r²SCAN+U predicts that iron(III) titanate (P1̄) has a magnetic moment per atom of 0.62 Bohr magnetons per atom. r²SCAN+rVV10 gives CrVF6 (R-3) a magnetic moment per atom of 0.62 Bohr magnetons per atom.